Simulation summary

Task: estimate the r²SCAN result for Li5NbO5 (No. 15).
Answer: lattice constant a 5.661 Å, lattice constant b 9.215 Å and lattice constant c 8.948 Å

Task: estimate the HSE06 result for Au substituting for Pt in RuPtNi2 (No. 123) (sublattice concentration 1/8).
Answer: density of states within about 0.4 eV of the Fermi level 0.646 states/eV per atom